Calculated properties

harmonic transition-state theory on optB88-vdW//rev-vdW-DF2 run on SiH2F* → SiHF* + H* on Ir(111) (remark: the same calculation in rev-vdW-DF2 missed its lab check on barriers; the saddle is mainly another motion than the bond's breaking) finished: log10(k_1/s⁻¹), forward step, T = 200 °C = 12.0, log10(k_1/s⁻¹), forward step, T = 300 °C = 12.0, log10(k_1/s⁻¹), forward step, T = 400 °C = 12.0, log10 of the reverse rate coefficient in s⁻¹ per surface site at 300 °C, for unit coverages of the reacting species = 3.6
HSE06 run on cubic Y2O3, Vac_O-mediated F_O diffusion, path: the lowest for long-range travel, charge +1 (remark: a rival form or path lies close; not checked against measurements) finished: minimum eigenvalue of ΔP_ij = P_ij(saddle) − ⟨P_ij(ground state)⟩, averaged over orientations, P being the elastic dipole tensor (positive for expansion) = -5.5 eV, intermediate principal value of the saddle-point elastic dipole tensor relative to the orientation-averaged ground state (positive = expansive) = 0.9 eV, largest principal value of the saddle-point elastic dipole tensor relative to the orientationally averaged ground-state dipole tensor (positive for lattice expansion) = 4.5 eV
r²SCAN+rVV10//rev-vdW-DF2 run on H loss from adsorbed Mo(NH)(CO)3 to give MoN(CO)3* and H* on β-Mo2N(001) with Mo/N termination (remark: this method puts whole depositions too far uphill) finished: reaction energy for separately adsorbed reactants and products = 0.33 eV
PBEsol ΔSCF on r²SCAN+rVV10 geometries run on (10-10) surface of AlN with one NH2 group bound to each outermost aluminum atom and one hydrogen atom to each outermost nitrogen atom, surface N atom (bonded to 2 H and Al, and to Al of the adsorbate; donating 2 H bonds to N; level with the adsorbate-free surface's top heavy atom) beside the adsorbed product of the step N-AlMeCl* + NH3 → N-AlCl(NH2)* + CH4 (earlier: AlMe2Cl monomer binds at N-H and loses Me as CH4), coverage = 1.08/nm2 (remark: its lab check passed, but had no case like this; the product may have lower forms) finished: N 1s XPS binding energy referred to the vacuum level of the surface before adsorption and calibrated to a single measured peak = 402.76 eV, N 1s core-level shift with respect to the substrate line = 1.82 eV